Calculated properties

BaHf(PO₄)₂ (P3̄, trigonal) by r2SCAN → distance to the next valence band 0.00 eV
SrTiPt₂Al (I4̄m2, tetragonal) by r2SCAN → unscreened plasma energy of free electrons 3.02 eV, least unscreened plasma energy over polarisations 2.19 eV, lowest plasmon 10.83 eV, sunlight absorbed by an opaque piece 48 %, daylight through a 10 nm film 25 %, width of hyperbolic range 0.00 eV
Cs₂CuMnI₆ (I4/mmm, tetragonal) by HSE06 → calculated least direct gap 0.88 eV
HfCo₃Si₂ (P6/mmm, hexagonal) by r2SCAN → permittivity at 633 nm (ε1) 5.1, permittivity at 633 nm (ε2) 18